First-principles data

bare θ-TaN(0001), ending in Ta, O atom (in CH3O; bonded to C, and to 3 Ta of the surface) of reacted MeOH (split into CH3O (on Ta) and H (on Ta)), coverage 1.12 per nm² by r²SCAN+rVV10 (remark: the surface is metastable, as it has a lower form; other products may be lower) → r(O-C) 1.45 Å, distance from O to the nearest surface Ta atom 2.07 Å, longest O–Ta bond length to the surface 2.26 Å, height above the topmost non-hydrogen atom of the adsorbate-free surface 1.4 Å
overall reaction 5 TiI4(g) + 32 SiHCl3(g) → Ti5Si3(s) + 9 SiCl4(g) + 20 SiCl3I(g) + 16 H2(g) by optB88-vdW//rev-vdW-DF2 (remark: this method missed its lab check, putting depositions too far uphill) → reaction energy (electronic) 6.15 eV, ΔG_rxn (200 °C, each gas at 1 bar) 3.02 eV, ΔG_rxn (300 °C, each gas at 1 bar) 2.49 eV, ΔG_rxn (400 °C, each gas at 1 bar) 1.95 eV
cubic diamond (C), substitutional W impurity (W_C), charge +1, spin 1/2, about D2d symmetry, nucleus: C with 4 C at 1.52 to 1.55 Å, 3.94 Å from the atom with the most spin, mean of 8 alike by HSE06 → carbon-13 contact hyperfine coupling 2.12 MHz, dipolar ¹³C hyperfine coupling constant T (A∥ = a_iso + 2T) 0.55 MHz, atomic spin population (Voronoi partitioning) 0.003 electrons, atomic p spin population ρ_p (PAW sphere) 0.001 electrons
α-quartz SiO2 in #154, C–K defect pair (C_O–K_i), charge +1, spin 1, about C1 symmetry, nucleus: O with 2 Si at 1.61 to 1.62 Å, 2.77 Å from the atom with the most spin by HSE06 → atomic p spin population ρ_p (PAW sphere) 0.026 electrons
amorphous WO3, reaction W-O + NH3 → W-NH2 + H-O of one molecule with one W-O bond, at one 1.94 Å bond picked for a low transition state, with the attacked W bonded to 5 O, and the leaving O to 2 W at an angle of 105° to the bond by r²SCAN+rVV10 (remark: this method missed its lab check on reaction energies; a learned potential made the glass; other bonds change too; its cells are open ones, with large voids; the search is unsure in glasses with a metal; counted from a lower form of the glass) → reaction energy ΔE referenced to the isolated molecule and the bare glass, negative if favorable -0.75 eV
H2O2 + In(OH)2(OInCl2(H2O))(H2O) = InCl2(OOH)(H2O) + In(OH)3(H2O) (aqueous, left to right), purely implicit solvation in pure water, undissociated molecules at 1 M by PBE0-D3(BJ)/SMD//B3LYP-D4 (remark: checked against only a few measurements) → free energy of reaction ΔG_r (T = 25 °C) 54.3 kJ/mol
amorphous oxide of Ga and Zn in the atomic ratio 1:1, Zn atom (with a share of the trapped electrons; neighbours O at 2.02, 2.06 and 2.09 Å; nearest metal Ga at 2.52 Å; 1.53 Å from the defect) at an O vacancy (charge 0; the missing O was bonded to 2 Ga and 1 Zn; nearest metals Zn at 1.5 Å, Ga at 1.6 Å, Ga at 2.5 Å, Zn at 3.0 Å and Ga at 3.3 Å) by LAK on r²SCAN geometries (remark: such values missed their lab check; a learned potential made the glass) → electric quadrupole interaction constant C_Q(⁶⁷Zn) -16.3 MHz, EFG asymmetry parameter η 0.44
otherwise H-covered Si(001)-2×1, band of the bend of SiH bonded to three Si (2 modes per cell) at the reacting site after the step Ge2H6(g) → Ge2H5* + H* (at the two atoms of one dimer (bare Si and bare Si)), 2.4 nm² cell by r²SCAN+rVV10 (remark: not checked against measurements; the product may have lower forms) → IR band intensity per simulation cell (electric field along the surface normal) 1.8 km/mol
m-HfO2, Lu–S defect pair (Lu_Hf–S_O), lowest-energy configuration for each charge state by DD-r²SCAN (remark: not checked against measurements) → relaxation volume (charge state -1, electron reservoir at the VBM) 7.7 Å3, defect relaxation volume in charge state -1 at E_F = E_CBM 6.5 Å3, biaxial strain coefficient of the formation energy ((001) plane, tensile strain positive) in charge state -1, Fermi energy at the valence-band maximum -408 meV/%, strain coefficient of the formation energy for uniaxial stress along [100], tension positive, charge state q = -1, E_F = VBM -72 meV/%
reaction IrO(Cp)* → Ir(Cp)* + O* on Ir(100) by harmonic transition-state theory on r²SCAN+rVV10//rev-vdW-DF2 (remark: the same calculation in rev-vdW-DF2 missed its lab check on barriers; an adsorbate's ring lies on the surface, and has nearly left its metal) → log10(k_1/s⁻¹), forward step, T = 200 °C 7.2, log10(k_1/s⁻¹), forward step, T = 300 °C 8.1, log10(k_1/s⁻¹), forward step, T = 400 °C 8.8
tetragonal SrTiO3 in #140, Ag substituting for Ti (Ag_Ti), spin state with total moment 2 μB for defect charge -1 and 1 μB for defect charge -2 by DD-r²SCAN (remark: depends on the cell's size; may include a distortion of the host itself) → mass-weighted lattice relaxation ΔQ between the -1 and -2 charge states 4.09 amu^½ Å, largest shift in atomic position between the relaxed -1 and -2 charge states 0.26 Å
bare (0001)-oriented Ru, loss peak (mostly the umbrella of CH3 bonded to C) in the infrared difference spectrum (after less before, reacting groups only, field normal to the surface, 20 cm-1 line width) of the step ZnEt* → Zn* + Et* (earlier: ZnEt2 dissociates at its bond to Et), simulation cell of 1.0 nm² by r²SCAN+rVV10 (remark: such values missed their lab check in r2SCAN+rVV10; the product may have lower forms) → harmonic frequency ω 1392 cm-1
Pca2_1 ZrO2 (111) slab in vacuum (5 cation layers), P ∥ c, 1 HF(ads) per face, 46 Å² cell by r²SCAN+rVV10 (remark: not checked against measurements; includes the effect of the field from its faces' net charge; it may have no barrier to the lower form; only metastable) → half the slab's total excess 2D stress perpendicular to the 7.17 Å lattice vector (tensile positive) 1.28 N/m, absolute excess shear stress per surface along the 7.17 Å lattice vector 0.16 N/m
NiSi in Pnma, interstitial P, another low site, P takes a site of Si and pushes that atom out, P next to 5 Ni and 2 Si, one Si atom moved from its own site to a site of Ni, host Ni displaced off the lattice sites, 0.29 Å from the nearest ideal Si site by r²SCAN → ħω_min of the three P normal modes (frozen host) 35 meV, energy quantum of the second-highest of the three localised phosphorus vibrations with the host held fixed 40 meV, highest vibrational mode energy ħω of P (host atoms fixed) 42 meV
Ga_As defect near the Al2O3/In0.5Ga0.5As(001) interface with cation termination, depth 8.0 Å into In0.5Ga0.5As from interface 1 (top cation-terminated In0.5Ga0.5As(001)/Al2O3 interface), bonded to 2 Ga and 2 In by HISS (remark: one site in one model; one charge is only metastable; the same calculation in HSE06 missed its lab check) → trap energy E_T − E_V for the +2/+1 transition, with respect to the In0.5Ga0.5As valence band -0.31 eV, trap energy E_T − E_V for the -1/-2 transition, with respect to the In0.5Ga0.5As valence band 0.94 eV
Gd-substituted polar orthorhombic HfO2 with Gd on 6.25% of cation sites and 1.56% of the O sites vacant to compensate it, in-plane lattice fixed to the polar phase's (001) plane at +3% biaxial strain, most stable orientation of this phase, one Hf30Gd2O63 special quasirandom structure by HSE06 on r²SCAN+rVV10 geometries (remark: not checked against measurements; 4f levels left out) → highest occupied energy level vs. that of the ferroelectric Pca2_1 film, aligned on the anions -0.03 eV, CBM position referenced to the CBM of the polar Pca21 film, using anion alignment 0.05 eV